crystal & space group & system & theory & remark & result \\
\hline
ordered Bi2S1.5Te1.5 & Cm & +2.4% biaxial strain in the (100) plane & LDA & - & hole effective mass mh* harmonically averaged over directions 0.495 m_e \\
ordered HfGe0.5Si0.5O4 & Cmmm & - & PBEsol & - & hole effective mass mh* harmonically averaged over directions 1.669 m_e; Voigt–Reuss–Hill shear modulus 126.0 GPa; Young's modulus E in the Hill approximation 322.4 GPa; ν_VRH 0.279; polycrystalline longitudinal elastic wave velocity vl 7.298 km/s \\
NbO8Si2Y & I-4 & - & PBE & - & hole effective mass mh* harmonically averaged over directions 1.588 m_e \\
potassium cadmium chloride K3Cd2Cl7 & I4/mmm & -0.75% biaxial strain in the (100) plane & PBE & doubtful & hole effective mass mh* harmonically averaged over directions 1.855 m_e \\
lanthanum lutetium oxide LaLuO3 & P21/m & +1% biaxial strain in the (001) plane & PBEsol & doubtful & hole effective mass mh* harmonically averaged over directions 2.622 m_e \\
ordered GeS0.25Se0.75 & Pm & - & GLLB-SC & doubtful & hole effective mass mh* harmonically averaged over directions 0.607 m_e \\
potassium gold arsenide K2AuAs & Cmcm & +2% biaxial strain in the (001) plane, other dimensions held & PBE & - & hole effective mass mh* harmonically averaged over directions 1.389 m_e; energy relative to the unstrained structure 4.165 meV/atom; direction-averaged in-plane stress σip (positive for tension) 1.030 GPa \\
ordered Na0.25Li1.75O & Cm & +0.5% biaxial strain in the (010) plane & PBE & doubtful & hole effective mass mh* harmonically averaged over directions 2.442 m_e \\